{"formula": "(100) monoclinic B₂Ba₂CdO₆ surface", "sg": "C2/m", "case": "t_film = 4.2 Å", "xc": "MACE-MPA-0 (machine-learned potential)", "γ_surf [J/m2]": 0.8}
{"formula": "(11-20) rhombohedral Ag₃Al₃Co surface", "sg": "R3m", "case": "t_film = 5.7 Å", "xc": "DFT (PBEsol)", "γ_surf [J/m2]": 1.2}
{"formula": "(100) orthorhombic Au₂Se₄SiSr surface", "sg": "I222", "case": "t_film = 6.6 Å", "xc": "r2SCAN+D4", "γ_surf [J/m2]": 0.4}
{"formula": "TaRh2Zn", "sg": "I4/mmm", "case": "(100) surface, 10.2 Å film", "xc": "r2SCAN+SOC", "γ_surf [J/m2]": 2.6}
{"formula": "Mg2Zn3SSe4", "sg": "Imm2", "case": "(100) surface, 8.0 Å film", "xc": "HISS", "remark": "doubtful: it includes the strain energy of another functional's geometry", "γ_surf [J/m2]": 0.5}
{"formula": "(0001) rhombohedral AlPd₂Sc₄ surface", "sg": "R-3m", "case": "t_film = 22.0 Å", "xc": "r2SCAN+rVV10", "remark": "doubtful: it includes the strain energy of another functional's geometry", "γ_surf [J/m2]": 1.1}
{"formula": "(110) tetragonal Al₄IrNi₂Rh surface", "sg": "P4/mmm", "case": "t_film = 8.3 Å", "xc": "N12", "remark": "doubtful: it includes the strain energy of another functional's geometry", "γ_surf [J/m2]": 2.0}
{"formula": "AuSnAs", "sg": "C2", "case": "(100) surface, 13.3 Å film", "xc": "r2SCAN meta-GGA", "γ_surf [J/m2]": 0.5}